amorphous C55B40H5 at 2.944 g/cm³ by r2SCAN+rVV10 (remark: a learned potential made the glass; the glass is under strong stress) => p 20.4 GPa
amorphous C61B25H14 at 2.478 g/cm³ by r2SCAN+rVV10 (remark: a learned potential made the glass) => p 7.4 GPa
Si89B11 glass (at.%, 2.267 g/cc) by r2SCAN+rVV10 (remark: a learned potential made the glass) => p -1.7 GPa
Si45H40N15 glass (2.065 g/cc) by r2SCAN+rVV10 (remark: a learned potential made the glass) => p 3.1 GPa